Compound	System	Theory	Remark	Result
amorphous SiO2 with 4.1 OH per nm²	reaction O-H* + MoO2Cl2 → O-MoO2Cl* + HCl at a full inhibitor layer of 1,2,4-triazole (bound by triazole + OH* → C2H2N3* + H2O; 3.4 per nm²), 1.45 nm² cell, gas at 10 Pa	transition-state theory on HSE06-D3(BJ)//r2SCAN+rVV10	not checked against measurements; one patch of a glass that a learned potential made; the slab has a lower form; with estimated vibrations	log10 of the net rate per site in s⁻¹, ignoring competing reactions (250 °C) -16.5; log10 of the net rate per site in s⁻¹, ignoring competing reactions (400 °C) -12.9; log10 of the net rate per site in s⁻¹, ignoring competing reactions (550 °C) -10.5
NH2/NH-terminated amorphous Si3N4 (4.3 NH2/nm², 4.3 NH/nm²)	reaction Ru(tmm)(CO)3 → Ru(tmm)(CO)2* + CO (Ru(tmm)(CO)3 = tricarbonyl(trimethylenemethane)ruthenium) at a full inhibitor layer of benzotriazole (bound by benzotriazole + NH2* → C6H4N3* + NH3; 3.4 per nm²), supercell area 1.16 nm², p_gas = 10 Pa	transition-state theory on ωB97M-V//r2SCAN+rVV10	not checked against measurements; from a constrained structure, not a true saddle; its edge-sharing tetrahedra may be unusually reactive; one patch of a glass that a learned potential made; the final products' energy is unknown; the slab has a lower form; with estimated vibrations	log10 of the net rate per site in s⁻¹, ignoring competing reactions (150 °C) -32.3; log10 of the net rate per site in s⁻¹, ignoring competing reactions (250 °C) -26.2; log10 of the net rate per site in s⁻¹, ignoring competing reactions (350 °C) -22.0
amorphous Al2O3 with 7.2 OH per nm²	reaction [C5H7O2]* + Mo(cht)(CO)3 → [C5H7O2]Mo(cht)(CO)2* + CO (Mo(cht)(CO)3 = tricarbonyl(cycloheptatriene)molybdenum) at a full inhibitor layer of acetylacetone (enol) (bound by Hacac + OH* → C5H7O2* + H2O; 3.6 per nm²), less one molecule per cell,, 1.11 nm² cell, gas at 10 Pa	transition-state theory on ωB97M-V//r2SCAN+rVV10	not checked against measurements; a lower path may exist; from a constrained structure, not a true saddle; one patch of a glass that a learned potential made; the slab has a lower form; the top may be a constrained point on the way into the layer; with estimated vibrations	log10 of the net rate per site in s⁻¹, ignoring competing reactions (150 °C) -28.6; log10 of the net rate per site in s⁻¹, ignoring competing reactions (250 °C) -23.5; log10 of the net rate per site in s⁻¹, ignoring competing reactions (350 °C) -20.1
a-HfO2 (6.7 OH/nm²)	reaction O-H* + Hf(NMe2)4 → O-Hf(NMe2)3* + HNMe2 (Hf(NMe2)4 = tetrakis(dimethylamido)hafnium) at a full inhibitor layer of 3-hexyne (bound by hexyne + H* → C6H11*; 2.5 per nm²), supercell area 1.19 nm², p_gas = 10 Pa	transition-state theory on HSE06-D3(BJ)//r2SCAN+rVV10	not checked against measurements; a surface atom is drawn up, over an unknown barrier; an unconfirmed saddle; one patch of a glass that a learned potential made; the top may be a constrained point on the way into the layer; with estimated vibrations	log10 of the net rate per site in s⁻¹, ignoring competing reactions (150 °C) -17.6; log10 of the net rate per site in s⁻¹, ignoring competing reactions (250 °C) -15.3; log10 of the net rate per site in s⁻¹, ignoring competing reactions (350 °C) -13.7
clean (0001) facet of Ru	reaction Ru(tmm)(CO)3 → C7H5O3Ru* + H* (by C-H scission; Ru(tmm)(CO)3 = tricarbonyl(trimethylenemethane)ruthenium) at a full inhibitor layer of 1,2,4-triazole (bound by triazole → C2H3N3*; 3.8 per nm²), less one molecule per cell,, supercell area 1.57 nm², p_gas = 10 Pa	transition-state theory on optB88-vdW//r2SCAN+rVV10	not checked against measurements; assumes that the H is carried off; from a constrained structure, not a true saddle; the inhibitors move aside, over an unknown barrier; the top may be a constrained point on the way into the layer; with estimated vibrations	log10 of the net rate per site in s⁻¹, ignoring competing reactions (150 °C) 4.2; log10 of the net rate per site in s⁻¹, ignoring competing reactions (250 °C) 4.2; log10 of the net rate per site in s⁻¹, ignoring competing reactions (350 °C) 4.0
clean (110) facet of W	reaction ZrCl4 → ZrCl3* + Cl* at a full inhibitor layer of (dimethylamino)trimethylsilane (bound by SiMe3(NMe2) → SiC5H14N* + ½ H2; 2.0 per nm²), less one molecule per cell,, supercell area 1.48 nm², p_gas = 10 Pa	transition-state theory on r2SCAN+rVV10	not checked against measurements; the product can fall back, so it assumes a further step that takes 1 s; with estimated vibrations	log10 of the net rate per site in s⁻¹, ignoring competing reactions (150 °C) -4.3; log10 of the net rate per site in s⁻¹, ignoring competing reactions (250 °C) -3.5; log10 of the net rate per site in s⁻¹, ignoring competing reactions (350 °C) -2.9